BH3(a) → BH2(a) + H(a) on the Mo(110) surface with a preadsorbed oxygen density of 8.0 atoms/nm², slab cell with a surface area of 1.12 nm² / harmonic transition-state theory on rev-vdW-DF2 (remark: this method missed its lab check on clean surfaces' barriers; any barrier to entering the layer is left out) / log10 of the unblocked reaction probability per gas-surface encounter at 300 °C (no blocking by the layer): 0.0
PH* dissociation to H* and P* on the Si-terminated CoSi2(111) surface / rev-vdW-DF2 / P-H bond length in the transition state (breaking bond): 1.99 Å / imaginary frequency of the transition state (magnitude, rigid slab): 636 cm^-1 / net adsorbate charge at the transition state from Bader analysis: -0.84 e / E_ZPE(TS) − E_ZPE(IS): -0.09 eV